HSE06 predicts that AlNiCoNb (space group F4̄3m) has an average DOS within approximately ±0.2 eV of the Fermi level of 0.397 states/eV per atom, a spin polarization near the Fermi level of -4.43 % and a highest spin magnetic moment among all atomic sites of 1.807 μB.

SOGGA11-X gives GaBAs₂ (space group R3m) (+1% biaxial strain parallel to (101̄0)) a theoretical lowest direct band-gap energy E_dir of 2.650 eV.

HSE06 gives Pt₄Ti₃ (space group I4/mmm) an enthalpy of formation of -1.0 eV per atom.

r²SCAN gives ZnAl4As4S (space group R3m) a hole effective mass m_h* harmonically averaged over directions of 0.338 m_0.

PBEsol gives Hf2Zr2P (space group P-3m1) an average DOS within approximately ±0.2 eV of the Fermi level of 0.885 states/eV per atom, a shear modulus (VRH average) of 33.31 GPa, an E_Hill of 90.74 GPa, a C11 of 149.8 GPa, a C12 of 105.1 GPa and a C13 of 70.73 GPa.

r2SCAN+SOC gives Cu₂Lu₂Sr₂Se₃S₃ (space group Cm) (uniaxial [010] strain of +3%) a theoretical lowest direct band-gap energy E_dir of 1.674 eV.

PBEsol gives InAg6Al (space group P4/mmm) a bulk resistivity at room temperature of 6 μΩ-cm.

PBEsol gives Zn₂AlSbSO₅ (space group P1) an average volume per atom of 12 Å3/atom.

BEEF-vdW gives PdFe (space group Fddd) an average DOS within approximately ±0.4 eV of the Fermi level of 1.056 states/eV per atom, a spin polarization near the Fermi level of -74.46 % and a highest spin magnetic moment among all atomic sites of 3.001 μB. Experiment gives PdFe (CuAu type, P4/mmm) an ordered moment of 2.9 μB (for Fe, ordered state).

HSE06+D3(BJ) gives ZrHf₂S₄Se₂ (space group P3m1) an enthalpy of formation of -1.8 eV per atom.

PBEsol predicts that Ga3AlN4 (space group I-42m) has a wavenumber of the lowest-lying optical phonon at the Brillouin zone centre (negative if imaginary) of 201.7 1/cm.

LDA+SOC gives AuTi₃ (space group P4/mmm) (+2% biaxial strain parallel to (001)) an average DOS within approximately ±0.2 eV of the Fermi level of 1.008 states/eV per atom and a mean magnitude of the group velocity on the Fermi surface of 2.124 10⁵ m/s.

HSE06 gives La₂Ag₂SiSn (space group P3m1) a theoretical energy gap of 0.0 eV.

r2SCAN+SOC predicts that IrNaSeS (space group Cm) has a formation energy referenced to the R3̄m phases of NaIrS₂ and NaIrSe₂ of 9.637 meV atom⁻¹.

r²SCAN gives Mo₂TiSb (space group P4₂/mmc) a calculated density of 9.051 g/cm^3, a mean distance to the closest neighbouring atom of 2.610 Å, an a-axis length of 5.122 Å, a c-axis length of 5.056 Å and an average Mo-site bond length (14 nearest neighbors) of 2.961 Å.

r²SCAN predicts that Al₃NAs₂ (space group P3m1) has a calculated density of 3.689 g/cm^3, a mean distance to the closest neighbouring atom of 2.185 Å, an a-axis length of 3.721 Å, a c-axis length of 18.38 Å and a mean first-shell distance at the Al site of 2.282 Å.